DFT results

Within PBEsol at r2SCAN's lattice, a substitutional Mg impurity at the Al site (Mg$_{Al}$) in alpha-Al$_2$O$_3$ (C3 geometry, q = -1) is found to have a ⟨d(Mg–O)⟩ over 3 O neighbors of the defect Mg of 1.943 Å.